Crystal	Space group	Case	Functional	Remark	Result
ZnInGaO4	R3m	Ca_{In}, ordered model, charge -1, no free-carrier scattering, 1e20 defects/cm³	r²SCAN + T-matrix and Boltzmann transport	this method missed its lab check on dopants that give free carriers; the defect's scattering is probably a little low; the real, disordered material conducts heat much less well	average phonon-defect relaxation rate 1/τ at 1.5 THz, force-constant change only 0.36 ns⁻¹
sphalerite ZnSe	-	H_{i}, charge +1, no free-carrier scattering, 1e20 defects/cm³	PBEsol (partly with r²SCAN force constants) + T-matrix and Boltzmann transport	the same calculation in r2SCAN missed its lab check on dopants that give free carriers; the defect's scattering is probably a little low; rough, as an atom is too loosely held to be harmonic	average phonon-defect relaxation rate 1/τ at 0.5 THz, force-constant change only 0.67 ns⁻¹; average phonon-defect relaxation rate 1/τ at 1 THz, force-constant change only 43 ns⁻¹; average phonon-defect relaxation rate 1/τ at 1.5 THz, force-constant change only 60 ns⁻¹; average phonon-defect relaxation rate 1/τ at 2 THz, force-constant change only 44 ns⁻¹; average phonon-defect relaxation rate 1/τ at 3 THz, force-constant change only 26 ns⁻¹
Ge-I	-	Te_{Ge}, charge +1, 1 unpaired electron, no free-carrier scattering, 1e20 defects/cm³	PBEsol (partly with r²SCAN force constants) + T-matrix and Boltzmann transport	the same calculation in r2SCAN missed its lab check on dopants that give free carriers; leaves out scattering by the defect's spin or reorientation; from a small supercell, whose images affect the defect strongly; the host's gap nearly or wholly closes in this functional	average phonon-defect relaxation rate 1/τ at 0.5 THz, force-constant change only 0.040 ns⁻¹; average phonon-defect relaxation rate 1/τ at 1 THz, force-constant change only 0.79 ns⁻¹; average phonon-defect relaxation rate 1/τ at 1.5 THz, force-constant change only 7.9 ns⁻¹; average phonon-defect relaxation rate 1/τ at 2 THz, force-constant change only 38 ns⁻¹; average phonon-defect relaxation rate 1/τ at 3 THz, force-constant change only 23 ns⁻¹; average phonon-defect relaxation rate 1/τ at 4 THz, force-constant change only 8.3 ns⁻¹
cubic diamond (C)	-	Ba_{C}, charge -2, no free-carrier scattering, 1e20 defects/cm³	PBEsol (partly with r²SCAN force constants) + T-matrix and Boltzmann transport	the same calculation in r2SCAN missed its lab check on dopants that give free carriers; from a small supercell, whose images affect the defect strongly	average phonon-defect relaxation rate 1/τ at 4 THz, force-constant change only 1.6 ns⁻¹; average phonon-defect relaxation rate 1/τ at 6 THz, force-constant change only 11 ns⁻¹; average phonon-defect relaxation rate 1/τ at 8 THz, force-constant change only 55 ns⁻¹; average phonon-defect relaxation rate 1/τ at 12 THz, force-constant change only 370 ns⁻¹; average phonon-defect relaxation rate 1/τ at 16 THz, force-constant change only 180 ns⁻¹; average phonon-defect relaxation rate 1/τ at 24 THz, force-constant change only 160 ns⁻¹
wurtzite GaN	P63mc	Co on Ga's site, charge +2, no free-carrier scattering, 1e20 defects/cm³	PBEsol (partly with r²SCAN force constants) + T-matrix and Boltzmann transport	the same calculation in r2SCAN missed its lab check on dopants that give free carriers; the defect's scattering is probably a little low; the change in the bonds probably reaches beyond the atoms calculated; from a small supercell, whose images affect the defect strongly	average phonon-defect relaxation rate 1/τ at 1 THz, force-constant change only 0.0089 ns⁻¹; average phonon-defect relaxation rate 1/τ at 1.5 THz, force-constant change only 0.060 ns⁻¹; average phonon-defect relaxation rate 1/τ at 2 THz, force-constant change only 0.26 ns⁻¹; average phonon-defect relaxation rate 1/τ at 3 THz, force-constant change only 2.3 ns⁻¹; average phonon-defect relaxation rate 1/τ at 4 THz, force-constant change only 15 ns⁻¹; average phonon-defect relaxation rate 1/τ at 6 THz, force-constant change only 48 ns⁻¹
4H-SiC	-	Ag_{Si}, 4H polytype, hexagonal (h) Si site, charge -1, 2 unpaired electrons, no free-carrier scattering, 1e20 defects/cm³	PBEsol (partly with r²SCAN force constants) + T-matrix and Boltzmann transport	the same calculation in r2SCAN missed its lab check on dopants that give free carriers; the defect's scattering is probably a little low; leaves out scattering by the defect's spin or reorientation; rough, as its electronic state depends on the k-points; the force constants are rough; sensitive to a small gap between the defect's levels	average phonon-defect relaxation rate 1/τ at 2 THz, force-constant change only 1.4 ns⁻¹; average phonon-defect relaxation rate 1/τ at 3 THz, force-constant change only 8.8 ns⁻¹; average phonon-defect relaxation rate 1/τ at 4 THz, force-constant change only 47 ns⁻¹; average phonon-defect relaxation rate 1/τ at 6 THz, force-constant change only 290 ns⁻¹; average phonon-defect relaxation rate 1/τ at 8 THz, force-constant change only 180 ns⁻¹; average phonon-defect relaxation rate 1/τ at 12 THz, force-constant change only 140 ns⁻¹